r2SCAN shifted to the HSE06 gap gives Na5 O13 P1 Si2 Ti2 (#2) a refractive index at long wavelengths of 1.74, an electronic permittivity of 3.04, a refractive index at 589 nm of 1.78, a birefringence at long wavelengths of 0.060, a birefringence at 589 nm of 0.071 and a Abbe number of 31. In experiments on Na5 O13 P1 Si2 Ti2 (lomonosovite, P1), the refractive index is 1.778 (at 589 nm, greatest principal value).
r2SCAN+U+rVV10 shifted to the HSE06 gap predicts that C3H4FeO5 (#7) has a refractive index at long wavelengths of 1.63, an electronic permittivity of 2.66, a refractive index at 589 nm of 1.66, a birefringence at long wavelengths of 0.147, a birefringence at 589 nm of 0.173 and a Abbe number of 24.